Q: What does DFT-r2SCAN give for the (10-10) surface of GaAl5 (space group P-3m1) (9.9 Å film)?
A: The E_surf is 1.0 J m-2.